Computed values

With r²SCAN, we obtain for Ga substituting for Sn (site 3 of 3) in MgLa2Pt3Sn4 (C222) (1 in 12) a density of states within about 0.4 eV of the Fermi level of 0.409 states/eV per atom.

With r2SCAN+SOC, we obtain for LaYAgZn (F-43m, #216) (remark: doubtful: it includes the strain energy of another functional's geometry) a formation energy of -0.31 eV per atom.